diffusion Monte Carlo on cohesion (with LDA's fixed nodes, against r²SCAN) gives hydroxylborite (BH3Mg3O6) a diffusion Monte Carlo correction to the cohesive energy of -0.07 eV/atom.

r²SCAN+rVV10 gives BrClTl2 (space group Amm2, no. 38) a formation enthalpy of -1.1 eV/atom.

Experiment gives ReO3 (Pm-3m) a work function of 6.75 eV (film, polycrystalline). DFT-PBE predicts that cubic rhenium trioxide(100) surface (space group Pm-3m, no. 221) has a work function of 5.9 eV.

DFT-r2SCAN gives LiMnAs (space group P-62m) a total magnetic moment per atom of 0.0 μ_B/atom.

DFT-r2SCAN gives AlCCo4Mn3 (space group Pmmm, no. 47) a formation enthalpy of -0.1 eV/atom.

DFT-HSE06 predicts that BClO3Si (space group P-1, no. 2) has a calculated smallest direct band-gap energy Eg,dir of 7.66 eV.

RPBE against the same structure predicts that indium hydroxide (space group R3c, no. 161) (compare: structure) has a RPBE energy relative to the lower-energy structure reported for its trial of 35 meV per atom.

r²SCAN+U predicts that Cl6Rb2TiV (space group P-3m1, no. 164) has a total magnetic moment per atom of 0.0 μ_B/atom.

r²SCAN+rVV10 predicts that Cs2CdI4 (space group C2221) has a total magnetic moment per atom of 0.0 μ_B/atom.

PBE linear response, Monte Carlo predicts that FeNi2Pt (space group P4/mmm, no. 123) (transition: Curie) has a TC (linear response) of 521 K.

r²SCAN+U gives F5Ni2 (space group P-1, no. 2) a calculated electronic band gap of 0.4 eV.

DFT-r2SCAN predicts that GdMg (space group P4/mmm, no. 123) has a formation enthalpy of -0.1 eV/atom.

DFT-r2SCAN gives Ba2O6OsSc (space group P4/mmm, no. 123) a largest atomic magnetic moment of 1.21 Bohr magnetons, a μ_0M_s of 0.00 T and an energy gain of the FM state over the most stable alternative spin configuration of -189 meV per magnetic atom.

r²SCAN+rVV10 gives I6Li2Tc (space group R-3, no. 148) a total magnetic moment per atom of 0.0 μ_B/atom.

DFT-r2SCAN predicts that B2LiMgNi2 (space group P6222, no. 180) (no spin) has an atomic volume of 10 Å^3/atom.

DFT-PBE predicts that Gd4Mg3Ag9 (space group Pm-3m) has a bulk modulus K of 63 GPa.